{"formula": "tetragonal Ni₃Rh₄Ge", "sg": "I4/mmm", "case": "(100) surface plane, 3.8 Å slab", "xc": "vdW-DF-C09", "net spin moment [μ_B/atom]": 0.60}
{"formula": "trigonal Co₇Rh₆Ir", "sg": "P3m1", "xc": "HSE06", "DOS within ~0.4 eV of EF [states/eV per atom]": 0.575, "degree of spin polarisation around EF [%]": -15.81, "maximum local spin moment [μ_B]": 2.316}
{"formula": "titanite-type CaGe₂O₅", "sg": "C2/c", "case": "iron incorporated on the germanium sublattice (6-fold site), 1 out of 8", "xc": "mBEEF", "computed largest spacing between adjacent energy levels near the Fermi level [eV]": 1.380, "computed gap between the highest occupied and lowest unoccupied levels [eV]": 1.380}
{"formula": "ScIrCoB2", "sg": "I-4m2", "case": "neutral B vacancy, 25-atom cell", "xc": "AM05", "DOS within ~0.4 eV of EF [states/eV per atom]": 0.584}